Simulation summary

| Compound | Space group | System | Functional | Remark | Result |
|---|---|---|---|---|---|
| Ba4Bi3SbO12 | C2/m | electrons | HSE06 with spin–orbit coupling | - | Seebeck coefficient at 600 K and a carrier concentration of 1e+18 cm⁻³ -547 uV/K; Seebeck coefficient at 600 K and a carrier concentration of 1e+19 cm⁻³ -354 uV/K; Seebeck coefficient at 600 K and a carrier concentration of 1e+20 cm⁻³ -189 uV/K; Seebeck coefficient at 600 K and a carrier concentration of 1e+21 cm⁻³ -60 uV/K |
| BiAuOS | No. 12 | n-type conduction | r2SCAN with spin–orbit coupling | The undoped crystal's own electrons and holes change the coefficient by 10 μV/K or more up to 10¹⁹ per cm³ at 300 K, up to 10²⁰ at 600 K and up to 10²⁰ at 900 K, and the second set's often at heavier doping and lower temperature too. Those values, of which some even have their sign reversed, hang on the overlap, and on giving electrons and holes the same relaxation time. r2SCAN can close a real gap. HSE06 gives these bands a gap of 0.03 eV | Seebeck coefficient at 600 K and a carrier concentration of 1e+18 cm⁻³ 50 uV/K; Seebeck coefficient at 600 K and a carrier concentration of 1e+19 cm⁻³ 45 uV/K; Seebeck coefficient at 600 K and a carrier concentration of 1e+20 cm⁻³ -21 uV/K |
| AgCuAl2Se4 | No. 121 | n-type conduction | r2SCAN with spin–orbit coupling | - | Seebeck coefficient at 600 K and a carrier concentration of 1e+18 cm⁻³ -354 uV/K; Seebeck coefficient at 600 K and a carrier concentration of 1e+19 cm⁻³ -171 uV/K; Seebeck coefficient at 600 K and a carrier concentration of 1e+20 cm⁻³ -55 uV/K |
| MgPdTeO6 | No. 163 | n-type conduction | r2SCAN with spin–orbit coupling | - | Seebeck coefficient at 600 K and a carrier concentration of 1e+18 cm⁻³ -819 uV/K; Seebeck coefficient at 600 K and a carrier concentration of 1e+19 cm⁻³ -620 uV/K; Seebeck coefficient at 600 K and a carrier concentration of 1e+20 cm⁻³ -422 uV/K; Seebeck coefficient at 600 K and a carrier concentration of 1e+21 cm⁻³ -227 uV/K |
| SrSe2O5 (strontium diselenite) | No. 2 | p-type transport | HSE06 with spin–orbit coupling | The holes are so heavy that they may hop rather than move in bands, which the calculation assumes | Seebeck coefficient at 600 K and a carrier concentration of 1e+18 cm⁻³ 738 uV/K; Seebeck coefficient at 600 K and a carrier concentration of 1e+19 cm⁻³ 539 uV/K; Seebeck coefficient at 600 K and a carrier concentration of 1e+20 cm⁻³ 342 uV/K; Seebeck coefficient at 600 K and a carrier concentration of 1e+21 cm⁻³ 150 uV/K |
| Y2ScAlO6 | No. 14 | n-type conduction | HSE06 with spin–orbit coupling | - | Seebeck coefficient at 600 K and a carrier concentration of 1e+18 cm⁻³ -628 uV/K; Seebeck coefficient at 600 K and a carrier concentration of 1e+19 cm⁻³ -430 uV/K; Seebeck coefficient at 600 K and a carrier concentration of 1e+20 cm⁻³ -238 uV/K; Seebeck coefficient at 600 K and a carrier concentration of 1e+21 cm⁻³ -86 uV/K |
| Y(SeO4)F | No. 12 | n-type conduction | r2SCAN with spin–orbit coupling | - | Seebeck coefficient at 600 K and a carrier concentration of 1e+18 cm⁻³ -651 uV/K; Seebeck coefficient at 600 K and a carrier concentration of 1e+19 cm⁻³ -454 uV/K; Seebeck coefficient at 600 K and a carrier concentration of 1e+20 cm⁻³ -269 uV/K; Seebeck coefficient at 600 K and a carrier concentration of 1e+21 cm⁻³ -120 uV/K |
| alpha-uranyl hydroxide | - | p-type transport | r2SCAN with spin–orbit coupling | - | Seebeck coefficient at 600 K and a carrier concentration of 1e+18 cm⁻³ 721 uV/K; Seebeck coefficient at 600 K and a carrier concentration of 1e+19 cm⁻³ 523 uV/K; Seebeck coefficient at 600 K and a carrier concentration of 1e+20 cm⁻³ 330 uV/K; Seebeck coefficient at 600 K and a carrier concentration of 1e+21 cm⁻³ 166 uV/K |